When interstitial hydrogen in amorphous InGaZnO4 quenched at 3 K/ps (realization no. 5 of the 168-atom cell) is calculated with r²SCAN (remark: a learned potential made the glass; not checked against measurements), the mean energy over all O sites, relative to the most stable form found (charge +1) is 0.75 eV and the standard deviation of the energy over all O sites (charge +1) is 0.34 eV.